MgAl10O16 [Cm], (10-1) surface by r2SCAN → surface energy σ 1.4 J/m^2
BaNi2P2 [I4/mmm], (102) surface, no spin by r2SCAN → surface energy σ 0.8 J/m^2
Nb2VB6 [P6/mmm], (10-13) surface by r2SCAN → surface energy σ 1.9 J/m^2
ZrNb3 [Immm], (013) surface by r2SCAN → surface energy σ 2.0 J/m^2
Sc6OsO12 [R-3], (21-31) surface by r2SCAN → surface energy σ 1.0 J/m^2
Mg2AlSbN4 [Pmn2_1], (010) surface by r2SCAN → surface energy σ 1.4 J/m^2
AlTaO4 [C2/m], (40-1) surface by r2SCAN → surface energy σ 1.0 J/m^2
ZrNi4As2 [P4_2/mnm], (211) surface by r2SCAN → surface energy σ 1.5 J/m^2
MoCoB2 [Pnma], (210) surface, ISPIN = 1 by PBEsol → surface energy σ 2.9 J/m^2
YSb3S6 [P2_1/m], (201) surface by r2SCAN+rVV10 → surface energy σ 0.4 J/m^2
AcGaN [R-3m], (10-11) surface by r2SCAN+rVV10 → surface energy σ 1.2 J/m^2
LaZn5 [P6/mmm], (21-32) surface by r2SCAN → surface energy σ 1.2 J/m^2
MgAg6Sn [Pmm2], (100) surface by r2SCAN → surface energy σ 0.8 J/m^2
Fe8Si [C2/m], (601) surface by r2SCAN → surface energy σ 2.4 J/m^2
Mg2HgSe3 [Cmc21], (310) surface by r2SCAN → surface energy σ 0.4 J/m^2
Ca3Mg5Si8O24 [P1], (103) surface by r2SCAN → surface energy σ 1.3 J/m^2
Co2RuGa [Fm-3m], (100) surface by r2SCAN → surface energy σ 2.1 J/m^2
SnSi3 [P-4m2], (110) surface by r2SCAN → surface energy σ 1.1 J/m^2
Fe8Ni [I4/mmm], (101) surface by r2SCAN → surface energy σ 2.5 J/m^2
Mg2ZnSeS2 [Cmc2_1], (310) surface by r2SCAN → surface energy σ 0.5 J/m^2
Hf5CuPb3 [P6_3/mcm], (11-20) surface by r2SCAN → surface energy σ 1.4 J/m^2
Hf5TaC6 [C2/m], (131) surface by r2SCAN → surface energy σ 1.8 J/m^2
Zr3NbCo8 [R3m], (01-18) surface by r2SCAN → surface energy σ 2.5 J/m^2
Mg2HgCdSe4 [I-42m], (001) surface by r2SCAN+rVV10 → surface energy σ 0.5 J/m^2